Computed values

[MACE-MPA-0 (machine-learned potential)] Ag2CoSnS4 (Fmm2, No. 42): atomic volume = 23 Å³ per atom
[vdW-DF-C09] CoNi2Cu2 (I4/mmm, No. 139) (remark: doubtful: it includes the strain energy of another functional's geometry): formation energy = 0.1 eV per atom
[DFT-PBE] IrRu3Si4 (Pm, No. 6): average DOS within approximately ±0.2 eV of the Fermi level = 0.505 states/eV per atom
[DFT-HSE06] Bi4Sb2Te9, sheet: calculated VBM–CBM gap = 1.2 eV
[mBJ] Ti2GeO6 (C2, No. 5) (remark: doubtful): me* = 2.18 mₑ
[SevenNet-0+D3(BJ) (machine-learned potential)] Mo2Se3Te (P-3m1): Hill-averaged shear modulus GH = 18.42 GPa, Young's modulus (Voigt–Reuss–Hill average) = 50.08 GPa, highest phonon frequency at q = 0 for the cell used in the calculation = 344.4 cm^-1, E_rel (reference: P3m1 ordering, 6% unlike pairs) = -0.563 meV per atom, Voigt-Reuss-Hill Poisson ratio ν_VRH = 0.359
[DFT-PBEsol] HfMoNbN3 (Imm2, No. 44): formation energy = -1.2 eV per atom
[PBEsol+D3(BJ)] InB3N2P2 (Pmm2, No. 25): atomic volume = 13 Å³ per atom
[DFT-r2SCAN] bronze-phase TiO2, -1% strain applied along the [010] axis: longest Ti–X distance (X = first-shell neighbor) = 2.147 Å, average lateral strain = 0.310 %
[HSE06@PBE] MoSe2, ultrathin sheet, ε_biax = -0.5% in plane: electron affinity (EA) = 3.3 eV
[HSE03] ZrVO4 (Pmc21, No. 26), ferromagnetic: magnetization M = 0.2 Bohr magnetons per atom
[rVV10] FeMn2 (P-3m1, No. 164) (remark: doubtful): lowest optical-branch frequency at the BZ center (negative for an imaginary mode) = 126.4 cm^-1